DFT results

| Crystal | Method | Remark | Result |
|---|---|---|---|
| Fm-3m Ag(110) on C2/c YNbO4(010) | r2SCAN+rVV10 | - | shortest distance across the interface 2.35 Å; interfacial dipole 0.320 eV |
| AuBa on amorphous ZrO2 | r2SCAN meta-GGA | a learned potential made the glass; this method failed a lab check: effective work function on HfO₂ | effective workfunction Φ$_{eff}$ 3.55 eV |